Mg2HgCd3S3Te3 (space group P31m)
functional: SevenNet-l3i5 (machine-learned potential)
incompressibility: 41 GPa

tetragonal BaAlSiF (space group #129)
functional: PET-MAD-S 1.6 (machine-learned potential)
incompressibility: 52 GPa

TiMoS2Se2 (space group P-6m2)
functional: rVV10
incompressibility: 48 GPa

cubic MnTl12 (space group #204)
functional: DFT-PBEsol
incompressibility: 37 GPa

orthorhombic Hf2InB2 (space group #65)
functional: hybrid DFT (HSE06)
incompressibility: 128 GPa

rhombohedral Cu3In2Te2 (space group #166)
functional: DFT-PBEsol
incompressibility: 39 GPa

trigonal InGe2Te3 (space group #164)
functional: DFT-PBEsol
incompressibility: 54 GPa

Nb3Mo2Co (space group P4/mmm)
functional: hybrid DFT (HSE06)
incompressibility: 223 GPa

tetragonal BaCaSe2 (space group #123)
functional: DFT-PBEsol
incompressibility: 45 GPa

orthorhombic Br4I3Cl (space group #44)
functional: rVV10
incompressibility: 14 GPa

monoclinic Nb8Ta3W (space group #12)
functional: SevenNet-l3i5 (machine-learned potential)
incompressibility: 192 GPa

trigonal Cd5ZnS5Se (space group #156)
functional: Stillinger-Weber (force field)
incompressibility: 63 GPa

hexagonal Rh4CuAl5 (space group #187)
functional: MACE-MPA-0 (machine-learned potential)
incompressibility: 126 GPa

triclinic Bi2Sb4O8Te (space group #2)
functional: MACE-MPA-0 (machine-learned potential)
incompressibility: 11 GPa

MgZrPtAg (space group F-43m)
functional: DFT-PBEsol
incompressibility: 134 GPa

YScIn2N4 (space group P-42m)
functional: DFT-PBEsol
incompressibility: 132 GPa